Simulation summary

Task: estimate the r²SCAN-D4//ωB97X-D3(BJ) result for the gas-phase dissociative electron attachment e⁻ + Ga(CF3) → Ga⁻ + CF3 (remark: not checked against measurements; an atom's spin-orbit lowering may be too small).
Answer: thermodynamic threshold energy at 0 K 2.16 eV

Task: estimate the CCSD(T)//ωB97X-D3(BJ) result for the gas-phase dissociative ionization e⁻ + Re(O)Me → ReMe + O⁺ + 2 e⁻ (remark: not checked against measurements; some of this molecule's thresholds have a large triples correction; includes a large, rough spin-orbit shift).
Answer: thermodynamic threshold energy at 0 K 19.94 eV